Simulation summary

With ωB97M-V//r²SCAN+rVV10, we obtain for the reaction Sn(HCOO)3* + F* + HCOOH(g) → Sn(HCOO)4* + HF(g) at a top Sn atom (originally bonded to 6 F) on (001) surface of SnF4 (1.65 nm² surface cell) (remark: not checked against measurements; a state may be metastable) a reaction energy of the ligand uptake step of -0.17 eV.
With r²SCAN+rVV10, we obtain for the band of the rock of CH3 bonded to Si (mixed with the rock of CH3 bonded to Mo and Si; the lower in wavenumber of 2 such; one mode per cell) at the reacting site after the step SiHMe3 → SiMe3* + H* on bare Mo(110) (1.1 nm² cell) (remark: such values missed their lab check in r2SCAN+rVV10; the product may have lower forms) an ω_harm of 729 cm-1 and a harmonic vibrational frequency upon H-to-D isotopic substitution of 536 cm-1.
With PBEsol on r²SCAN geometries, we obtain for one impact of a neutral 5 eV Cl atom on Si(100)-(2×1), with one Cl on each dimer atom (incident along the normal, on a line that passes 1.91 Å from Si 1.2 Å below the top and 0.14 Å from Si 2.5 Å below the top, slab at 0 K) (remark: not checked against measurements; one trajectory, not a mean) a residual energy change of the relaxed slab with the Cl and everything it emitted, at rest, versus the pristine slab and the isolated projectile of -1.74 eV.
Calculations on an antiparallel bilayer of MgBr2 on SnSe2 in AbC BaC stacking (sites lettered from the bottom, anions in capitals, strained to a common lattice) with LDA (remark: not checked against measurements) yield a calculated band gap of 0.7 eV.
Calculations on the V-C pair (V on Cu's site and interstitial C) in Cu (copper) (Fm-3m, cubic) (supercell with 108 lattice sites) with RPBE on rescaled r²SCAN geometries (remark: not checked against measurements; only an order of magnitude, with no vibrational entropy) yield a log₁₀ K_eq for the pairing reaction X + Y ⇌ XY at 100 °C (dilute limit, concentrations normalized per host atom) of 15.2 and a log₁₀ K_eq for the pairing reaction X + Y ⇌ XY at 400 °C (dilute limit, concentrations normalized per host atom) of 8.8.
With r²SCAN+rVV10, we obtain for the band of the antisymmetric C-H stretch of CH3 bonded to N (the higher in wavenumber of 2 such; 2 modes per cell) at the reacting site after the step SiMe3(NMe2) → SiMe3* + NMe2* on clean GaAs(110) slab (cell area 1.4 nm²) (remark: the product may have lower forms) an intensity-weighted harmonic frequency ΣI_iω_i/ΣI_i of 3058 cm-1, a 0→1 transition wavenumber (Morse oscillator estimate) of 2927 cm-1 and a harmonic vibrational frequency upon H-to-D isotopic substitution of 2262 cm-1.
Calculations on the nitrogen-hafnium pair (N_i–Hf_Al) in AlN (aluminum nitride) (charge +1, spin 1/2, about C1 symmetry, nucleus: N with 1 N at 1.34 Å, 2 Al at 1.86 to 1.93 Å and 1 Hf at 2.14 Å, part of the defect, 1.34 Å from the atom with the most spin) with DD-PBE0 on HSE06 geometries yield a ¹⁴N Fermi contact hyperfine constant of 7.21 MHz, a ¹⁴N anisotropic hyperfine constant b (A∥ = a + 2b) of 15.9 MHz, an e²Qq/h (¹⁴N) of -3.27 MHz and a net spin within the atom's Voronoi cell of 0.271 electrons.
With PBEsol, we obtain for the band of the Hf-N stretch of NH bonded to two Hf and Mo (mixed with the antisymmetric Hf-O stretch of OH bonded to two Hf; bend of OH bonded to two Hf and Mo; one mode per cell) at the reacting site after the step N-H* + MoO2Cl2 → N-MoO2Cl* + HCl on aminated monoclinic HfO2(001) bearing 3.8 μ-NH2 and 3.8 μ-OH per nm² (cell area 1.1 nm²) (remark: not checked against measurements; the product may have lower forms; less sure, as it couples to atoms that were held) an IR intensity per cell with the field normal to the surface of 0.2 km/mol.
Calculations on Rh(acac)(CO)2* → Rh(CH3C(O)CHC(CH2)O)(CO)2* + H* on Rh(211) with 7.9 preadsorbed O atoms per nm² (1.78 nm² cell, acac: acetylacetonate) with harmonic transition-state theory on r²SCAN+rVV10//rev-vdW-DF2 (remark: the same calculation in rev-vdW-DF2 missed its lab check on clean surfaces' barriers; the layer rearranges into a higher form than its reference, and a lower one may exist; the slab's lower magnetic state isn't used; may be too fast, as any rise to the separated fragments isn't counted) yield a log10 of the reactive sticking coefficient at 300 °C, neglecting site blocking by the layer of 0.0.
Calculations on an O atom (bonded to 3 Ga and 1 Zn; to 2 Ga and 2 Zn without the defect; 2.72 Å from the defect) at an O vacancy holding one H (charge +1; as H on metal; the missing O was bonded to 2 Ga and 2 Zn; nearest metals Ga at 2.2 Å, Zn at 2.4 Å, Ga at 2.4 Å, Zn at 2.6 Å and Ga at 3.5 Å) in gallium zinc oxide (amorphous, 2 Ga per 1 Zn) with LAK on r²SCAN geometries (remark: such values missed their lab check; a learned potential made the glass) yield a NQCC C_Q for ¹⁷O of -3.21 MHz.
Calculations on interstitial He in Ti5Si3 (P63/mcm) (under 1 bar of He, if no compound forms) with r²SCAN+rVV10 on rescaled r²SCAN geometries (remark: not checked against measurements) yield a log₁₀ solubility of He (He/host atomic ratio) at 100 °C of -37.7, a log₁₀ solubility of He (He/host atomic ratio) at 400 °C of -24.0 and a log₁₀ solubility of He (He/host atomic ratio) at 800 °C of -17.6.
Calculations on an O atom (bonded to 1 In, 2 Ga and 1 Zn; 3.61 Å from the defect) at interstitial H (charge -1; as a hydroxyl; nearest metals In at 2.3 Å, Ga at 2.5 Å, Ga at 2.6 Å, Ga at 2.7 Å and Zn at 3.0 Å) in amorphous In-Ga-Zn oxide (In:Ga:Zn = 2:3:1) with r2SCAN (remark: not checked against measurements; a learned potential made the glass; metals trap two of the electrons, and in HSE06 such forms are almost never as stable as charge +1; includes a lasting rearrangement of the glass; without the cell's charged background, about 0.2 eV higher per unit of positive charge; with the core hole its sign may differ) yield an O 1s BE shift (initial state only) vs. mean O BE of the defect-free film of -0.72 eV and an initial-state O 1s core-level binding energy shift relative to the same atom in the defect-free structure of -0.10 eV.
Calculations on an S atom (bonded to H and C, and to Zr of the surface) of intact adsorbed PhSH on hydroxylated monoclinic ZrO2(-111), with 4.5 bridging OH per nm² (coverage 0.75 per nm²) with HSE06 ΔSCF on r²SCAN+rVV10 geometries (remark: its lab check passed, but had no case like this; at best metastable, as a reacted form is lower) yield a S 2p3/2 core ionization energy (relative to the vacuum level of the surface with no adsorbate, calibrated using one experimental peak) of 168.90 eV.
With r²SCAN+rVV10, we obtain for the reaction Al-N-H* + AlCl3 → Al-N-AlCl2* + HCl (next cycle's ligand exchange; following N-H* + AlMe3 → N-AlMe2* + CH4 and then N-AlMe2* + NH3 → N-AlMe(NH2)* + CH4 and then N-AlMe(NH2)* + NH3 → N-Al(NH2)2* + CH4; the grafted Al is bonded to one N and two NH2 of the surface) on (0001)-oriented beta-Si3N4 with surface concentrations of 6.0 NH2/nm2 and 6.0 NH/nm2 (1.50 nm² supercell) (remark: not checked against measurements) a reactant E_ad (negative for exothermic adsorption) of -2.79 eV, a ΔE from infinitely separated reactants to infinitely separated products of -1.00 eV, a pre-desorption reaction energy E_rxn (vs. separated reactants) of -1.92 eV and a gaseous product desorption energy of 0.93 eV.
With r²SCAN+rVV10, we obtain for the reaction Ga(C2H5)2* → GaC2H5* + H* + C2H4(g) (β-hydride elimination; the group's β H atom goes to a surface Ga atom that is three or more bonds from its site) at two bonded surface atoms (Ga-H and P-Ga(C2H5)2) on GaP(110), otherwise clean (1.25 nm² supercell) a saddle-point distance R(H···Ga) of the bond formed in the reaction of 1.96 Å, a TS bond length of the scissile C-H bond of 1.66 Å, a transition-state Ga-C bond length, shorter of the two bonds broken of 2.10 Å, an interatomic Ga-C distance at the TS for the longer of two bonds that break of 2.38 Å and a saddle-point imaginary-mode frequency (lower bound) of 687 cm-1.
Calculations on the aqueous cleavage of the Si-O bond of Si(CH2OH)(OH)2-OSiH3 (a cluster model of a low-k film or a silane's monolayer) by HF2⁻ (3 further explicit waters, etchant at 1 mol/L, associative path) with PBE0-D3(BJ)/SMD//B3LYP-D4 (remark: this method missed its lab check) yield a ΔG(separated reactants → reactant complex) at 25 °C of 5.4 kJ/mol, a G_rel of the 1st TS (forming Si–F bond, 25 °C, zero at separated reactants) of 41.2 kJ/mol, a G_rel of the intermediate (adduct, 25 °C, separated reactants as reference) of 29.1 kJ/mol, a Gibbs energy of the Si–O cleavage/H-transfer transition state TS2 at 25 °C relative to the reactants at infinite separation of 45.7 kJ/mol and a G(product complex) − G(separated reactants) at 25 °C of 10.3 kJ/mol.